Relaxed structures from a DFT study of these cases:
- a 2-atom Mg cluster on bare RuO2(110)
- a single Mg adatom on bare RuO2(110)
- a 3-atom Mg cluster on bare RuO2(110)
- a 4-atom Mg cluster on bare RuO2(110)
- a 5-atom Mg cluster on bare RuO2(110)
- a 6-atom Mg cluster on bare RuO2(110)

They can include metastable forms and reference structures, such as a clean host or a free molecule. Learned potentials proposed many of the starting structures, and made any amorphous part.

A slab (Mg5O72Ru36, net moment 5.8 μB), relaxed in RPBE with the first 36 atoms held:
113
Lattice="11.253 0 0 -4.1649 10.4539 0 0 0 27.3" pbc="T T F"
O 0 0 2
O 8.684 1.742 2
O 6.114 3.484 2
O 3.544 5.227 2
O 0.975 6.969 2
O -1.595 8.711 2
O 2.367 0.725 3.229
Ru 4.342 0.871 3.229
Ru 9.968 0.871 3.229
O 6.316 1.017 3.229
O -0.202 2.467 3.229
Ru 1.772 2.613 3.229
Ru 7.399 2.613 3.229
O 3.747 2.759 3.229
O 8.481 4.21 3.229
Ru -0.797 4.356 3.229
Ru 4.829 4.356 3.229
O 1.177 4.502 3.229
O 5.912 5.952 3.229
Ru 2.259 6.098 3.229
Ru 7.886 6.098 3.229
O -1.393 6.244 3.229
O 3.342 7.694 3.229
Ru -0.31 7.84 3.229
Ru 5.316 7.84 3.229
O 7.291 7.986 3.229
O 0.772 9.437 3.229
Ru -2.88 9.582 3.229
Ru 2.747 9.582 3.229
O 4.721 9.728 3.229
O 0 0 4.457
O 8.684 1.742 4.457
O 6.114 3.484 4.457
O 3.544 5.227 4.457
O 0.975 6.969 4.457
O -1.595 8.711 4.457
O 4.345 0.869 5.149
O 1.772 2.613 5.149
O -0.8 4.358 5.149
O 7.884 6.099 5.153
O 5.316 7.84 5.157
O 2.748 9.581 5.153
O 1.973 0.139 6.439
Ru 3.059 1.741 6.398
O -0.601 1.884 6.439
O 4.145 3.342 6.439
Ru 0.486 3.485 6.398
O 1.571 5.087 6.439
Ru 3.546 5.229 6.443
Ru 9.166 5.23 6.407
O 5.516 5.366 6.45
Ru 6.6 6.969 6.416
O 7.688 8.57 6.45
Ru 4.032 8.711 6.416
O 5.117 10.314 6.45
Ru 1.467 10.45 6.407
Ru 7.087 10.452 6.443
O 6.714 1.599 6.453
Ru 8.683 1.743 6.474
Ru 6.115 3.483 6.474
O 8.083 3.627 6.453
O -0.999 6.829 6.453
Ru 0.974 6.969 6.474
O 2.944 7.11 6.45
Ru -1.594 8.711 6.474
O 0.378 8.851 6.453
O 4.34 0.872 7.661
O 1.772 2.613 7.664
O -0.795 4.354 7.661
O 7.888 6.097 7.682
O 5.316 7.84 7.678
O 2.745 9.584 7.682
O 0.007 0.01 8.394
O 3.537 5.215 8.394
O 8.676 1.751 8.464
O 6.121 3.475 8.465
O 0.963 6.972 8.465
O -1.584 8.708 8.464
Ru 4.337 0.874 9.566
Ru 1.772 2.613 9.577
Ru -0.793 4.352 9.566
Ru 7.937 6.062 9.61
Ru 5.316 7.84 9.604
Ru 2.695 9.617 9.61
O 2.368 0.752 9.723
Ru 9.997 0.899 9.667
O -0.177 2.478 9.723
O 3.721 2.748 9.723
Ru 4.8 4.327 9.667
O 1.176 4.473 9.724
Ru 2.244 6.06 9.667
Ru -2.865 9.62 9.667
O 6.289 1.038 9.767
Ru 7.399 2.613 9.792
O 8.508 4.187 9.767
O 5.932 5.957 9.79
O -1.363 6.227 9.768
O 3.339 7.715 9.789
Ru -0.31 7.84 9.792
O 7.293 7.965 9.79
O 0.742 9.453 9.767
O 4.701 9.722 9.789
O 8.677 1.619 11.035
O 6.12 3.606 11.035
O 1.086 7.02 11.035
O -1.706 8.661 11.035
O 3.659 5.397 11.189
O 6.972 10.283 11.19
Mg 5.6 5.328 11.913
Mg 2.88 7.176 11.911
Mg 7.754 8.507 11.912
Mg 5.032 10.349 11.911
Mg 5.318 7.838 13.602

A slab (Mg6O72Ru36, net moment 1.8 μB), relaxed in PBEsol with the first 36 atoms held:
114
Lattice="11.253 0 0 -4.1649 10.4539 0 0 0 27.3" pbc="T T F"
O 0 0 2
O 8.684 1.742 2
O 6.114 3.484 2
O 3.544 5.227 2
O 0.975 6.969 2
O -1.595 8.711 2
O 2.367 0.725 3.229
Ru 4.342 0.871 3.229
Ru 9.968 0.871 3.229
O 6.316 1.017 3.229
O -0.202 2.467 3.229
Ru 1.772 2.613 3.229
Ru 7.399 2.613 3.229
O 3.747 2.759 3.229
O 8.481 4.21 3.229
Ru -0.797 4.356 3.229
Ru 4.829 4.356 3.229
O 1.177 4.502 3.229
O 5.912 5.952 3.229
Ru 2.259 6.098 3.229
Ru 7.886 6.098 3.229
O -1.393 6.244 3.229
O 3.342 7.694 3.229
Ru -0.31 7.84 3.229
Ru 5.316 7.84 3.229
O 7.291 7.986 3.229
O 0.772 9.437 3.229
Ru -2.88 9.582 3.229
Ru 2.747 9.582 3.229
O 4.721 9.728 3.229
O 0 0 4.457
O 8.684 1.742 4.457
O 6.114 3.484 4.457
O 3.544 5.227 4.457
O 0.975 6.969 4.457
O -1.595 8.711 4.457
O 4.332 0.893 5.131
O 1.78 2.617 5.136
O -0.787 4.354 5.124
O 7.895 6.099 5.108
O 5.33 7.838 5.1
O 2.741 9.604 5.107
Ru 5.615 0.03 6.344
Ru 0.49 3.491 6.344
Ru 9.166 5.234 6.339
Ru 6.614 6.966 6.321
O 2.952 7.111 6.327
Ru -1.593 8.712 6.325
Ru 4.032 8.713 6.286
O 0.383 8.867 6.323
O 5.123 10.31 6.348
Ru 11.248 0.003 6.402
O 1.958 0.143 6.374
O 6.718 1.613 6.386
Ru 3.063 1.737 6.386
Ru 8.69 1.735 6.415
O -0.603 1.889 6.407
O 4.129 3.354 6.4
Ru 6.106 3.484 6.404
O 8.079 3.614 6.423
O 1.575 5.097 6.39
Ru 3.544 5.229 6.382
O 5.516 5.361 6.378
O -0.982 6.835 6.379
Ru 0.984 6.98 6.367
O 7.697 8.576 6.373
O 7.874 6.089 7.55
O 5.315 7.837 7.504
O 2.805 9.633 7.517
O 4.336 0.86 7.642
O 1.77 2.599 7.6
O -0.805 4.411 7.58
O -1.505 8.794 8.227
O 5.993 3.358 8.342
O 3.556 5.296 8.333
O 1.19 7.203 8.317
O 8.677 1.588 8.384
O 7.004 10.447 8.371
Ru 0.118 8.616 9.248
O 8.457 4.092 9.443
Ru -0.764 4.191 9.425
Ru 7.842 5.96 9.427
Ru 2.762 6.723 9.399
Ru 5.045 7.776 9.368
Ru 2.839 9.338 9.366
Ru -2.892 9.506 9.366
Ru 7.264 2.377 9.516
Ru 1.672 2.684 9.491
O 5.844 5.951 9.513
Ru 4.316 0.514 9.603
O 2.316 0.744 9.585
Ru 4.766 4.333 9.596
O 7.247 7.885 9.564
O 6.231 0.754 9.65
Ru 9.941 0.809 9.712
O 3.562 2.884 9.738
O 4.692 9.642 9.782
O -0.234 2.37 9.897
O 1.017 4.463 10.201
O 1.765 8.252 10.542
O 8.624 1.886 10.831
O 6.15 3.47 10.759
O 3.539 5.543 10.782
O -4.032 10.177 11.002
Mg 7.923 3.99 11.424
Mg 1.688 5.72 11.549
O 8.027 5.983 11.532
Mg 7.504 8.105 11.524
Mg 2.133 0.024 11.592
O 4.102 0.195 11.569
Mg -1.365 6.63 11.577
O -1.902 8.539 12.01
Mg 0.226 8.71 11.956
O 0.364 6.774 12.388

A slab (Mg6O72Ru36, net moment 2.5 μB), relaxed in PBEsol with the first 36 atoms held:
114
Lattice="11.253 0 0 -4.1649 10.4539 0 0 0 27.3" pbc="T T F"
O 0 0 2
O 8.684 1.742 2
O 6.114 3.484 2
O 3.544 5.227 2
O 0.975 6.969 2
O -1.595 8.711 2
O 2.367 0.725 3.229
Ru 4.342 0.871 3.229
Ru 9.968 0.871 3.229
O 6.316 1.017 3.229
O -0.202 2.467 3.229
Ru 1.772 2.613 3.229
Ru 7.399 2.613 3.229
O 3.747 2.759 3.229
O 8.481 4.21 3.229
Ru -0.797 4.356 3.229
Ru 4.829 4.356 3.229
O 1.177 4.502 3.229
O 5.912 5.952 3.229
Ru 2.259 6.098 3.229
Ru 7.886 6.098 3.229
O -1.393 6.244 3.229
O 3.342 7.694 3.229
Ru -0.31 7.84 3.229
Ru 5.316 7.84 3.229
O 7.291 7.986 3.229
O 0.772 9.437 3.229
Ru -2.88 9.582 3.229
Ru 2.747 9.582 3.229
O 4.721 9.728 3.229
O 0 0 4.457
O 8.684 1.742 4.457
O 6.114 3.484 4.457
O 3.544 5.227 4.457
O 0.975 6.969 4.457
O -1.595 8.711 4.457
O 4.352 0.876 5.112
O 1.776 2.623 5.112
O -0.795 4.362 5.114
O 7.89 6.093 5.109
O 5.314 7.853 5.107
O 2.751 9.594 5.112
Ru 5.63 0.01 6.33
Ru 3.062 1.749 6.324
Ru 0.489 3.494 6.336
Ru -2.08 5.228 6.329
Ru 6.599 6.972 6.316
Ru 4.033 8.717 6.324
Ru 0.009 0.006 6.37
O 1.977 0.14 6.365
O 6.718 1.615 6.397
Ru 8.688 1.751 6.402
O -0.597 1.886 6.377
O 4.155 3.355 6.385
Ru 6.122 3.493 6.408
O 8.089 3.627 6.383
O 1.58 5.101 6.39
Ru 3.55 5.233 6.367
O 5.518 5.366 6.359
O -0.99 6.834 6.396
Ru 0.98 6.979 6.4
O 2.947 7.115 6.358
O 7.699 8.575 6.38
Ru -1.585 8.715 6.4
O 0.379 8.86 6.373
O 5.125 10.322 6.383
O 4.345 0.883 7.542
O 1.781 2.613 7.526
O 7.839 6.091 7.518
O 5.315 7.829 7.543
O 2.758 9.587 7.549
O -0.786 4.358 7.561
O 0.024 0.007 8.276
O 3.586 5.283 8.278
O 1.015 7.049 8.347
O 8.68 1.776 8.358
O 6.165 3.53 8.378
O -1.525 8.728 8.358
Ru 1.753 2.658 9.422
Ru 8.102 6.194 9.399
Ru 5.391 7.848 9.413
Ru 2.835 9.588 9.427
O 2.408 0.769 9.53
Ru 4.421 0.867 9.455
Ru 9.991 0.857 9.495
O 6.371 0.995 9.546
O 3.746 2.758 9.476
Ru 4.801 4.387 9.494
Ru -0.889 4.465 9.476
O 1.128 4.541 9.516
Ru 2.314 6.154 9.497
O 7.339 7.991 9.527
Ru -2.858 9.598 9.5
O 4.798 9.697 9.522
O -0.221 2.536 9.554
Ru 7.408 2.58 9.632
O 3.431 7.712 9.595
Ru -0.217 7.935 9.636
O 0.885 9.492 9.613
O 5.956 5.975 9.829
O -1.313 6.354 9.764
O 8.462 4.283 10.111
O 8.811 1.751 10.817
O 1.026 6.883 10.825
O -1.509 8.946 10.81
O 0.192 0.272 10.922
O 3.341 4.961 10.948
O 5.899 3.363 11.013
Mg 6.922 4.922 11.259
Mg 3.984 3.056 11.529
Mg 1.329 5.046 11.548
Mg 2.21 0.296 11.562
Mg -0.623 2.114 11.572
Mg 1.648 2.65 13.386

A slab (Mg6O72Ru36, net moment 3.4 μB), relaxed in PBEsol with the first 36 atoms held:
114
Lattice="11.253 0 0 -4.1649 10.4539 0 0 0 27.3" pbc="T T F"
O 0 0 2
O 8.684 1.742 2
O 6.114 3.484 2
O 3.544 5.227 2
O 0.975 6.969 2
O -1.595 8.711 2
O 2.367 0.725 3.229
Ru 4.342 0.871 3.229
Ru 9.968 0.871 3.229
O 6.316 1.017 3.229
O -0.202 2.467 3.229
Ru 1.772 2.613 3.229
Ru 7.399 2.613 3.229
O 3.747 2.759 3.229
O 8.481 4.21 3.229
Ru -0.797 4.356 3.229
Ru 4.829 4.356 3.229
O 1.177 4.502 3.229
O 5.912 5.952 3.229
Ru 2.259 6.098 3.229
Ru 7.886 6.098 3.229
O -1.393 6.244 3.229
O 3.342 7.694 3.229
Ru -0.31 7.84 3.229
Ru 5.316 7.84 3.229
O 7.291 7.986 3.229
O 0.772 9.437 3.229
Ru -2.88 9.582 3.229
Ru 2.747 9.582 3.229
O 4.721 9.728 3.229
O 0 0 4.457
O 8.684 1.742 4.457
O 6.114 3.484 4.457
O 3.544 5.227 4.457
O 0.975 6.969 4.457
O -1.595 8.711 4.457
O 4.334 0.862 5.114
O 1.766 2.604 5.115
O -0.804 4.346 5.115
O 7.88 6.088 5.114
O 5.318 7.843 5.112
O 2.748 9.585 5.112
Ru 3.053 1.732 6.337
Ru 0.482 3.476 6.333
O 1.568 5.078 6.346
Ru 9.163 5.219 6.337
Ru 6.596 6.972 6.328
Ru 4.032 8.712 6.334
Ru 1.467 10.45 6.327
O 1.968 0.127 6.398
O 6.709 1.605 6.385
Ru 8.677 1.74 6.418
O -0.606 1.872 6.399
O 4.137 3.341 6.365
Ru 6.099 3.487 6.391
O 8.074 3.617 6.398
Ru 3.533 5.222 6.36
O 5.502 5.368 6.363
O -0.997 6.821 6.365
Ru 0.974 6.957 6.36
O 2.941 7.103 6.36
O 7.692 8.569 6.385
Ru -1.587 8.699 6.391
O 0.382 8.84 6.364
O 5.12 10.316 6.395
Ru 7.088 10.447 6.418
O 4.345 0.867 7.545
O 7.881 6.099 7.546
O 5.321 7.846 7.536
O 2.75 9.589 7.535
O 1.778 2.619 7.554
O -0.794 4.363 7.554
O 6.098 3.51 8.328
O 3.503 5.186 8.282
O 0.952 6.915 8.282
O -1.565 8.705 8.328
O 8.681 1.737 8.367
O 7.084 10.45 8.366
Ru 4.284 0.936 9.443
Ru 1.69 2.648 9.44
Ru -0.735 4.292 9.441
Ru 2.295 6.149 9.444
Ru 7.968 6.068 9.443
O 2.351 0.809 9.526
O 8.565 4.226 9.526
Ru 4.757 4.343 9.49
O 5.94 5.944 9.549
O 3.364 7.727 9.457
Ru -0.294 7.769 9.492
Ru 5.342 7.843 9.481
O 0.754 9.46 9.548
Ru 2.741 9.608 9.48
Ru 9.941 0.83 9.613
O 6.273 1.083 9.608
Ru 7.418 2.704 9.551
O 3.673 2.768 9.582
O -1.357 6.178 9.583
O 7.368 7.971 9.609
Ru -2.803 9.634 9.551
O 4.706 9.706 9.569
O -0.233 2.422 9.673
O 1.193 4.525 10.137
O 8.588 1.696 10.835
O 7.081 10.348 10.835
O 6.113 3.638 10.864
O -1.452 8.768 10.863
Mg 6.957 0.912 11.544
O 3.668 5.634 11.507
O 1.3 7.237 11.497
Mg 3.329 7.679 11.525
Mg 6.953 8.544 11.544
Mg 5.683 5.514 11.556
Mg 0.448 9.067 11.555
Mg 1.764 5.373 11.802

A slab (Mg6O72Ru36, net moment 0.8 μB), relaxed in PBEsol with the first 36 atoms held:
114
Lattice="11.253 0 0 -4.1649 10.4539 0 0 0 27.3" pbc="T T F"
O 0 0 2
O 8.684 1.742 2
O 6.114 3.484 2
O 3.544 5.227 2
O 0.975 6.969 2
O -1.595 8.711 2
O 2.367 0.725 3.229
Ru 4.342 0.871 3.229
Ru 9.968 0.871 3.229
O 6.316 1.017 3.229
O -0.202 2.467 3.229
Ru 1.772 2.613 3.229
Ru 7.399 2.613 3.229
O 3.747 2.759 3.229
O 8.481 4.21 3.229
Ru -0.797 4.356 3.229
Ru 4.829 4.356 3.229
O 1.177 4.502 3.229
O 5.912 5.952 3.229
Ru 2.259 6.098 3.229
Ru 7.886 6.098 3.229
O -1.393 6.244 3.229
O 3.342 7.694 3.229
Ru -0.31 7.84 3.229
Ru 5.316 7.84 3.229
O 7.291 7.986 3.229
O 0.772 9.437 3.229
Ru -2.88 9.582 3.229
Ru 2.747 9.582 3.229
O 4.721 9.728 3.229
O 0 0 4.457
O 8.684 1.742 4.457
O 6.114 3.484 4.457
O 3.544 5.227 4.457
O 0.975 6.969 4.457
O -1.595 8.711 4.457
O 4.353 0.877 5.111
O 1.777 2.625 5.112
O -0.795 4.362 5.113
O 7.888 6.092 5.108
O 5.316 7.855 5.105
O 2.751 9.593 5.112
Ru 5.631 0.01 6.329
Ru 3.062 1.749 6.323
Ru 0.491 3.495 6.334
Ru -2.08 5.229 6.326
Ru 6.599 6.973 6.314
Ru 4.033 8.718 6.323
Ru 0.009 0.007 6.375
O 1.977 0.141 6.366
O 6.718 1.616 6.396
Ru 8.689 1.753 6.406
O -0.596 1.888 6.379
O 4.155 3.356 6.389
Ru 6.122 3.493 6.411
O 8.089 3.627 6.383
O 1.581 5.102 6.393
Ru 3.55 5.234 6.372
O 5.519 5.366 6.36
O -0.989 6.836 6.394
Ru 0.98 6.979 6.403
O 2.947 7.116 6.357
O 7.699 8.576 6.381
Ru -1.586 8.717 6.402
O 0.378 8.86 6.373
O 5.126 10.324 6.383
O 4.346 0.885 7.539
O 1.781 2.611 7.524
O 7.843 6.096 7.514
O 5.314 7.829 7.54
O 2.758 9.589 7.546
O -0.783 4.361 7.556
O 0.022 0.007 8.278
O 3.584 5.287 8.282
O 1.013 7.054 8.344
O 8.68 1.776 8.355
O 6.167 3.529 8.376
O -1.525 8.731 8.356
Ru 1.749 2.662 9.419
Ru 8.101 6.19 9.395
Ru 5.392 7.848 9.412
Ru 2.832 9.592 9.426
O 2.406 0.772 9.531
Ru 4.419 0.871 9.452
Ru 9.983 0.854 9.492
O 6.369 0.999 9.532
O 3.741 2.761 9.47
Ru 4.801 4.384 9.488
Ru -0.896 4.468 9.468
O 1.123 4.544 9.513
Ru 2.31 6.162 9.493
O 7.338 7.99 9.519
Ru -2.859 9.595 9.498
O 4.798 9.695 9.51
O -0.224 2.539 9.556
Ru 7.409 2.58 9.628
O 3.431 7.715 9.585
Ru -0.219 7.94 9.633
O 0.883 9.496 9.604
O 5.958 5.971 9.812
O -1.312 6.358 9.754
O 8.463 4.286 10.123
O 8.805 1.75 10.816
O 1.023 6.89 10.822
O -1.508 8.946 10.81
O 0.189 0.273 10.917
O 3.339 4.962 10.936
O 5.9 3.358 11.008
Mg 6.912 4.925 11.256
Mg 3.985 3.058 11.524
Mg 1.322 5.053 11.542
Mg 2.209 0.294 11.559
Mg -0.634 2.116 11.569
Mg 1.646 2.653 13.367

A slab (Mg6O72Ru36, net moment 3 μB), relaxed in PBEsol with the first 36 atoms held:
114
Lattice="11.253 0 0 -4.1649 10.4539 0 0 0 27.3" pbc="T T F"
O 0 0 2
O 8.684 1.742 2
O 6.114 3.484 2
O 3.544 5.227 2
O 0.975 6.969 2
O -1.595 8.711 2
O 2.367 0.725 3.229
Ru 4.342 0.871 3.229
Ru 9.968 0.871 3.229
O 6.316 1.017 3.229
O -0.202 2.467 3.229
Ru 1.772 2.613 3.229
Ru 7.399 2.613 3.229
O 3.747 2.759 3.229
O 8.481 4.21 3.229
Ru -0.797 4.356 3.229
Ru 4.829 4.356 3.229
O 1.177 4.502 3.229
O 5.912 5.952 3.229
Ru 2.259 6.098 3.229
Ru 7.886 6.098 3.229
O -1.393 6.244 3.229
O 3.342 7.694 3.229
Ru -0.31 7.84 3.229
Ru 5.316 7.84 3.229
O 7.291 7.986 3.229
O 0.772 9.437 3.229
Ru -2.88 9.582 3.229
Ru 2.747 9.582 3.229
O 4.721 9.728 3.229
O 0 0 4.457
O 8.684 1.742 4.457
O 6.114 3.484 4.457
O 3.544 5.227 4.457
O 0.975 6.969 4.457
O -1.595 8.711 4.457
O 4.332 0.893 5.132
O 1.779 2.619 5.134
O -0.786 4.355 5.123
O 7.894 6.1 5.107
O 5.329 7.838 5.1
O 2.742 9.603 5.107
Ru 5.615 0.03 6.343
Ru 0.49 3.492 6.341
Ru 9.166 5.234 6.339
Ru 6.613 6.965 6.321
O 2.952 7.112 6.325
Ru -1.593 8.713 6.325
Ru 4.033 8.713 6.286
O 0.382 8.868 6.32
O 5.124 10.31 6.347
Ru 11.248 0.002 6.406
O 1.957 0.144 6.372
O 6.718 1.613 6.382
Ru 3.063 1.737 6.385
Ru 8.689 1.737 6.414
O -0.603 1.888 6.407
O 4.128 3.357 6.398
Ru 6.106 3.485 6.405
O 8.078 3.615 6.419
O 1.575 5.097 6.39
Ru 3.542 5.231 6.384
O 5.515 5.361 6.377
O -0.982 6.836 6.375
Ru 0.982 6.982 6.368
O 7.699 8.575 6.374
O 7.873 6.086 7.546
O 5.314 7.837 7.503
O 2.804 9.63 7.514
O 4.336 0.862 7.637
O 1.771 2.596 7.597
O -0.809 4.407 7.577
O -1.5 8.797 8.221
O 5.993 3.357 8.34
O 3.553 5.296 8.334
O 1.19 7.213 8.316
O 8.669 1.589 8.378
O 7.003 10.44 8.374
Ru 0.117 8.623 9.251
O 8.457 4.091 9.437
Ru -0.765 4.193 9.422
Ru 7.841 5.957 9.424
Ru 2.758 6.725 9.403
Ru 5.044 7.774 9.37
Ru 2.838 9.34 9.366
Ru -2.885 9.5 9.367
Ru 7.263 2.377 9.515
Ru 1.67 2.681 9.488
O 5.844 5.947 9.51
Ru 4.314 0.527 9.602
O 2.315 0.743 9.573
O 6.226 0.76 9.648
Ru 4.764 4.332 9.593
O 7.254 7.881 9.552
Ru 9.935 0.808 9.705
O 3.567 2.87 9.737
O 4.69 9.646 9.763
O -0.239 2.366 9.868
O 1.016 4.454 10.208
O 1.765 8.262 10.545
O 8.626 1.888 10.831
O 6.15 3.469 10.755
O 3.541 5.536 10.778
O -4.041 10.178 10.984
Mg 7.92 3.99 11.423
Mg 1.691 5.716 11.549
O 8.023 5.982 11.527
Mg 7.504 8.1 11.516
Mg 2.126 0.027 11.585
O 4.093 0.199 11.567
Mg -1.369 6.626 11.585
O -1.907 8.537 12.017
Mg 0.217 8.712 11.952
O 0.365 6.774 12.387

A slab (Mg6O72Ru36, net moment 5.5 μB), relaxed in r2SCAN+rVV10 with the first 36 atoms held:
114
Lattice="11.253 0 0 -4.1649 10.4539 0 0 0 27.3" pbc="T T F"
O 0 0 2
O 8.684 1.742 2
O 6.114 3.484 2
O 3.544 5.227 2
O 0.975 6.969 2
O -1.595 8.711 2
O 2.367 0.725 3.229
Ru 4.342 0.871 3.229
Ru 9.968 0.871 3.229
O 6.316 1.017 3.229
O -0.202 2.467 3.229
Ru 1.772 2.613 3.229
Ru 7.399 2.613 3.229
O 3.747 2.759 3.229
O 8.481 4.21 3.229
Ru -0.797 4.356 3.229
Ru 4.829 4.356 3.229
O 1.177 4.502 3.229
O 5.912 5.952 3.229
Ru 2.259 6.098 3.229
Ru 7.886 6.098 3.229
O -1.393 6.244 3.229
O 3.342 7.694 3.229
Ru -0.31 7.84 3.229
Ru 5.316 7.84 3.229
O 7.291 7.986 3.229
O 0.772 9.437 3.229
Ru -2.88 9.582 3.229
Ru 2.747 9.582 3.229
O 4.721 9.728 3.229
O 0 0 4.457
O 8.684 1.742 4.457
O 6.114 3.484 4.457
O 3.544 5.227 4.457
O 0.975 6.969 4.457
O -1.595 8.711 4.457
O 4.337 0.86 5.106
O 1.762 2.6 5.107
O -0.806 4.341 5.107
O 7.877 6.09 5.106
O 5.317 7.847 5.107
O 2.753 9.586 5.107
Ru 3.056 1.732 6.344
Ru 0.481 3.475 6.334
Ru 9.162 5.222 6.344
Ru 6.592 6.978 6.337
Ru 1.473 10.448 6.337
O 1.974 0.136 6.409
O 6.704 1.598 6.392
Ru 8.676 1.738 6.438
O -0.6 1.881 6.411
O 4.131 3.334 6.372
Ru 6.098 3.489 6.405
O 8.08 3.627 6.409
O 1.562 5.069 6.353
Ru 3.53 5.222 6.378
O 5.504 5.378 6.376
O -1.001 6.814 6.373
Ru 0.975 6.955 6.378
O 2.945 7.109 6.375
O 7.688 8.561 6.393
Ru -1.584 8.698 6.406
Ru 4.029 8.707 6.356
O 0.389 8.846 6.377
O 5.111 10.304 6.404
Ru 7.087 10.445 6.438
O 4.351 0.864 7.573
O 1.781 2.621 7.581
O -0.793 4.367 7.581
O 7.876 6.104 7.573
O 5.321 7.848 7.579
O 2.753 9.589 7.578
O 6.083 3.509 8.346
O 3.497 5.185 8.303
O 0.953 6.909 8.303
O -1.562 8.691 8.346
O 8.668 1.733 8.388
O 7.085 10.436 8.389
Ru 4.288 0.927 9.44
Ru 1.694 2.636 9.449
Ru -0.748 4.292 9.449
Ru 7.957 6.069 9.44
O 2.348 0.792 9.54
O 8.55 4.217 9.54
Ru 4.752 4.331 9.515
Ru 2.292 6.145 9.492
O 3.363 7.726 9.496
Ru -0.304 7.761 9.516
Ru 5.348 7.838 9.509
Ru 2.733 9.612 9.508
Ru 7.412 2.702 9.593
O 3.668 2.767 9.619
O 5.922 5.933 9.644
O -1.356 6.175 9.62
O 0.751 9.44 9.64
Ru -2.803 9.628 9.595
O 4.707 9.708 9.631
Ru 9.941 0.831 9.671
O 6.267 1.099 9.697
O -0.232 2.424 9.731
O 7.385 7.971 9.703
O 1.177 4.503 10.156
O 8.59 1.709 10.92
O 7.092 10.358 10.921
O 6.111 3.621 10.954
O -1.463 8.762 10.952
O 3.631 5.609 11.498
O 1.294 7.194 11.492
Mg 3.312 7.651 11.549
Mg 6.959 0.965 11.611
Mg 5.624 5.458 11.62
Mg 6.991 8.568 11.613
Mg 0.422 8.992 11.619
Mg 1.74 5.336 11.813

A slab (Mg6O72Ru36, net moment 1.4 μB), relaxed in RPBE with the first 36 atoms held:
114
Lattice="11.253 0 0 -4.1649 10.4539 0 0 0 27.3" pbc="T T F"
O 0 0 2
O 8.684 1.742 2
O 6.114 3.484 2
O 3.544 5.227 2
O 0.975 6.969 2
O -1.595 8.711 2
O 2.367 0.725 3.229
Ru 4.342 0.871 3.229
Ru 9.968 0.871 3.229
O 6.316 1.017 3.229
O -0.202 2.467 3.229
Ru 1.772 2.613 3.229
Ru 7.399 2.613 3.229
O 3.747 2.759 3.229
O 8.481 4.21 3.229
Ru -0.797 4.356 3.229
Ru 4.829 4.356 3.229
O 1.177 4.502 3.229
O 5.912 5.952 3.229
Ru 2.259 6.098 3.229
Ru 7.886 6.098 3.229
O -1.393 6.244 3.229
O 3.342 7.694 3.229
Ru -0.31 7.84 3.229
Ru 5.316 7.84 3.229
O 7.291 7.986 3.229
O 0.772 9.437 3.229
Ru -2.88 9.582 3.229
Ru 2.747 9.582 3.229
O 4.721 9.728 3.229
O 0 0 4.457
O 8.684 1.742 4.457
O 6.114 3.484 4.457
O 3.544 5.227 4.457
O 0.975 6.969 4.457
O -1.595 8.711 4.457
O 4.362 0.875 5.167
O 1.778 2.61 5.154
O -0.802 4.36 5.154
O 7.883 6.119 5.167
O 5.332 7.871 5.175
O 2.769 9.608 5.176
O 1.982 0.152 6.426
Ru 3.064 1.753 6.423
O -0.597 1.886 6.443
Ru 0.485 3.48 6.399
Ru 6.126 3.501 6.445
O 8.091 3.639 6.426
O 1.569 5.079 6.363
Ru -2.074 5.237 6.423
Ru 3.536 5.252 6.375
O 5.512 5.383 6.43
Ru 1.002 6.97 6.375
Ru 6.59 6.988 6.448
O 2.966 7.139 6.358
Ru -1.584 8.728 6.445
O 0.392 8.854 6.431
Ru 1.483 10.45 6.447
Ru 0.014 0.004 6.48
O 6.716 1.613 6.474
Ru 8.683 1.757 6.48
O 4.151 3.364 6.452
O -0.979 6.843 6.452
O 7.696 8.578 6.475
Ru 4.046 8.732 6.48
O 5.126 10.325 6.518
O 4.332 0.877 7.697
O 1.772 2.615 7.669
O -0.795 4.356 7.669
O 7.895 6.091 7.697
O 5.291 7.799 7.763
O 2.719 9.544 7.762
O 3.413 5.377 8.371
O 1.167 6.9 8.371
O 0.068 0.029 8.46
O 8.685 1.817 8.46
O 6.212 3.584 8.458
O -1.539 8.839 8.458
Ru 4.709 4.477 9.377
Ru -0.15 7.775 9.373
Ru 4.307 0.98 9.6
O 3.714 2.884 9.567
Ru 1.686 2.95 9.596
Ru -0.452 4.401 9.596
Ru 1.854 5.496 9.603
Ru 8.001 6.108 9.6
O -1.263 6.261 9.567
Ru 9.963 0.865 9.731
O -0.18 2.5 9.77
Ru 7.487 2.76 9.775
Ru 5.317 7.827 9.773
Ru 2.731 9.581 9.772
Ru -2.778 9.717 9.776
O 4.715 9.723 9.755
O 2.396 0.895 9.879
O 6.3 1.087 9.879
O 8.631 4.301 9.878
O 7.36 7.998 9.872
O 5.972 5.879 10.184
O 3.363 7.73 10.241
O 0.679 9.466 10.187
O 8.673 1.72 11.008
O 7.069 10.435 11.007
O 1.07 4.348 11.254
O 6.316 3.229 11.655
O -1.917 8.8 11.657
Mg 6.948 1.396 11.892
Mg 5.264 4.849 11.949
Mg -0.022 8.422 11.947
Mg 7.396 8.708 11.886
Mg 3.292 7.625 12.247
Mg 1.864 5.517 12.594
O 3.809 5.785 12.797
O 1.391 7.423 12.795
